Computed values

1. SrCuOS [Pmmm]: revPBE Fermi-surface average of vF 4.729 10⁵ m/s
2. Ag [Fm3̄m]: r²SCAN Fermi-surface average of vF 14.65 10⁵ m/s, G_VRH 30.46 GPa, Young's modulus (Voigt–Reuss–Hill average) 83.32 GPa, elastic tensor component C11 126.5 GPa, elastic tensor component C12 94.11 GPa, elastic tensor component C44 46.47 GPa [measured: shear modulus 29 GPa (polycrystal, cast block, average over directions, torsion), Young's modulus 82.7 GPa (293 K, isotropic aggregate), C11 119.9 GPa (single crystal, 293 K, isothermal), C12 89.7 GPa (single crystal, 293 K, isothermal), C44 45.4 GPa (fcc, single crystal, 298 K, adiabatic)]